First-principles data

amorphous InGaZnO4 of low density (5.53 g/cm³), O atom (bonded to 2 In, 1 Ga and 1 Zn at 1.91 to 2.31 Å), defect-free, quenched sample 5 by r2SCAN with semicore states (remark: such values missed their lab check; a learned potential made the glass) → ¹⁷O NMR quadrupolar coupling parameter C_Q 1.82 MHz